DFT results

bare monoclinic HfO2(-111), surface O atom (bonded to 2 Hf, and to Br of the adsorbate; 0.1 Å above the adsorbate-free surface's top heavy atom) beside reacted Br2 (split into Br (on Hf) and Br (on O)), coverage 0.76 per nm² by r2SCAN ΔSCF on r2SCAN+rVV10 geometries (remark: its lab check passed, but had no case like this; other products may be lower) → initial-state part of the O 1s shift (relative to the substrate's own line) 1.34 eV
hydroxylated hexagonal La2O3(0001) with a surface OH concentration of 10.0 × 10¹⁴ cm⁻², surface O atom (bonded to 2 La, and to Si of the adsorbate; 0.1 Å above the adsorbate-free surface's top heavy atom) beside reacted SiCl4 (split into Cl3Si (on O) and Cl (on La)), coverage 0.83 per nm² by r2SCAN ΔSCF on r2SCAN+rVV10 geometries (remark: its lab check passed, but had no case like this; one of several forms of this termination; the surface is metastable, as it has a lower form; the substrate's O line converged slowly; other products may be lower) → initial-state part of the O 1s shift (relative to the substrate's own line) 1.12 eV